Calculated properties

r2SCAN+SOC run on ScRuNiZn (F-43m) finished: density of states within about 0.4 eV of the Fermi level = 0.647 states/eV per atom
BEEF-vdW run on RuCo5Al6 (C2/m), Ni substituting for Co (site 1 of 3), 1 in 15 finished: density of states within about 0.4 eV of the Fermi level = 0.354 states/eV per atom
HSE06 hybrid DFT run on PdAgZn₂ (Fm3̄m), Pt-on-Pd substitution (PtPd), 1 in 8 finished: density of states within about 0.4 eV of the Fermi level = 0.260 states/eV per atom
r2SCAN meta-GGA run on La₆Bi₃SbTe₂ (C2/m), neutral Bi vacancy (VBi) (site 2 of 2), 36-atom cell finished: density of states within about 0.4 eV of the Fermi level = 0.472 states/eV per atom
DFT (PBEsol) run on La₂Au₃AgAl₄ (P4̄m2), neutral La vacancy (VLa), 30-atom cell finished: density of states within about 0.4 eV of the Fermi level = 0.539 states/eV per atom
HSE06 hybrid DFT run on SrRh₂As₂ (P2₁/c), La-on-Sr substitution (LaSr), 1 in 8 finished: density of states within about 0.4 eV of the Fermi level = 0.303 states/eV per atom
DFT-LDA run on Ge₇Si₂C₃ (Cm), neutral C vacancy (VC) (site 2 of 3), 36-atom cell finished: density of states within about 0.4 eV of the Fermi level = 0.164 states/eV per atom
optB88-vdW run on CaAg3Ga2 (P6/mmm), neutral N interstitial, 36-atom cell finished: density of states within about 0.4 eV of the Fermi level = 0.378 states/eV per atom
HSE06 hybrid DFT run on Ni2Pd4AgBi (P4/mmm) finished: density of states within about 0.4 eV of the Fermi level = 0.277 states/eV per atom, spin polarisation near the Fermi level = -2.13 %, largest spin moment on one atom = 1.006 μB, energy of mixing from Pd6AgBi and Ni6AgBi in the P4/mmm structure = -125.7 meV/atom
HSE06 hybrid DFT run on Ti₉In₃O₂ (P3̄m1), neutral O vacancy (VO), 28-atom cell finished: density of states within about 0.4 eV of the Fermi level = 0.632 states/eV per atom
OFR2 run on orthorhombic PdSi finished: density of states within about 0.4 eV of the Fermi level = 0.281 states/eV per atom
DFT-LDA run on SrZnSn2 (P21/m), Ga substituting for Zn, 12.5% Ga finished: density of states within about 0.4 eV of the Fermi level = 0.273 states/eV per atom
HSE06 hybrid DFT run on TiTaAlC (P6̄m2), S-on-C substitution (SC), 1 in 8 finished: density of states within about 0.4 eV of the Fermi level = 0.299 states/eV per atom
r2SCAN+rVV10+SOC run on BaPtSn₃ (I4mm), neutral Pt vacancy (VPt), 25-atom cell finished: density of states within about 0.4 eV of the Fermi level = 0.342 states/eV per atom
HSE06 hybrid DFT run on LaRh2NiGa4 (R-3m), neutral Ga-on-Ni antisite, 32-atom cell finished: density of states within about 0.4 eV of the Fermi level = 0.394 states/eV per atom
HSE12s run on Y₄CuSn₈ (Pmm2) (remark: doubtful) finished: density of states within about 0.4 eV of the Fermi level = 0.303 states/eV per atom
vdW-DF2 run on HfFePtAl (F4̄3m), Zn-on-Al substitution (ZnAl), 1 in 8 finished: density of states within about 0.4 eV of the Fermi level = 0.472 states/eV per atom, spin polarisation near the Fermi level = 56.51 %, net spin moment of the cell = 6.995 μB, largest spin moment on one atom = 0.988 μB
HISS run on HfTa₂MoC₃ (R3m) finished: density of states within about 0.4 eV of the Fermi level = 0.158 states/eV per atom
r2SCAN+rVV10 run on Hf₂PdNiSi₄ (Pm) finished: density of states within about 0.4 eV of the Fermi level = 0.444 states/eV per atom
DFT (PBEsol) run on Sc₂SeS (112̄0) (P6₃/mmc), 9.2 Å film finished: density of states within about 0.4 eV of the Fermi level = 0.615 states/eV per atom
rMS-RPBEl run on InAlS2 (C2/m), I substituting for S (2-fold site), 1 in 16 finished: density of states within about 0.4 eV of the Fermi level = 0.057 states/eV per atom
HSEsol run on BaPdCuSb₂ (P4/nmm) finished: density of states within about 0.4 eV of the Fermi level = 0.330 states/eV per atom
r2SCAN meta-GGA run on Cd6SSe5 (Cmmm), neutral Cd vacancy (site 2 of 4), 24-atom cell finished: density of states within about 0.4 eV of the Fermi level = 0.506 states/eV per atom
r2SCAN meta-GGA run on Sr₂Mg₆Zn₃ (P31m) finished: density of states within about 0.4 eV of the Fermi level = 0.580 states/eV per atom